Calculated properties

amorphous InGaZnO4 (cooled at 270 K/ps), O atom (bonded to 2 In and 2 Zn; to 3 In and 1 Zn without the defect; 2.26 Å from the defect) at an O vacancy holding one H (charge +1; as H on metal; the missing O was bonded to 1 In and 3 Zn; nearest metals Zn at 1.9 Å, Zn at 2.3 Å, In at 2.6 Å, Zn at 2.9 Å and Ga at 3.2 Å) by LAK on r²SCAN geometries (remark: such values missed their lab check; a learned potential made the glass; includes a lasting rearrangement of the glass) → quadrupole coupling C_Q of ¹⁷O 2.56 MHz